Computed values

low-density amorphous structure of InGaZnO$_{4}$ at 5.24 grams per cubic centimetre, nearest metal to an H on metal at an O vacancy holding two H (charge 0) by r2SCAN (remark: such values missed their lab check; a learned potential made the glass; some sites include a lasting rearrangement of the glass) => arithmetic mean of the unsigned ⁷¹Ga quadrupole couplings C_Q (eQV_zz/h) at 8 such gallium sites 17.6 MHz, smallest magnitude of the ⁷¹Ga quadrupole coupling constant C_Q over 8 sites where the metal is Ga 12.4 MHz, maximum absolute ⁷¹Ga quadrupolar coupling constant C_Q among 8 sites where that atom is Ga 26.5 MHz, standard deviation (1σ) of the magnitude of the ⁷¹Ga quadrupolar coupling constant C_Q over 8 sites where that atom is Ga 5.2 MHz
α-cristobalite SiO2(101) with 4.9 NH2 per nm², band of the symmetric N-H stretch of weakly hydrogen-bonded NH2 bonded to Si (the higher in wavenumber of 2 such; 3 modes per cell) at the reacting site before the step N-H* + HfCl4 → N-HfCl3* + HCl, 1.6 nm² cell by PBEsol (remark: such values missed their lab check in r2SCAN+rVV10; one of several forms of this termination) => harmonic freq. (intensity-weighted avg.) 3285 cm⁻¹
SiMe3(NMe2) adsorbed on aminated monoclinic HfO2(001), with 3.8 bridging NH2 and 3.8 bridging OH per nm², coverage 0.95 per nm², intact by RPBE-D3//r²SCAN+rVV10 (remark: not checked against measurements; the surface is metastable, as it has a lower form) => adsorbate binding energy E$_{b}$ (more negative = stronger binding) -0.76 eV
unmodified ruthenium (0001), ordered monolayer of the amine C6H7N (R-NH2 → RNH2*, R = phenyl) by r²SCAN+rVV10 on rev-vdW-DF2 geometries (remark: not checked against measurements; a small difference, which magnifies errors; at one density or more, not every molecule is bonded to the surface) => grafting energy per additional molecule between grafting densities of 3.97 and 4.54 nm⁻² (negative = favourable) 0.4 eV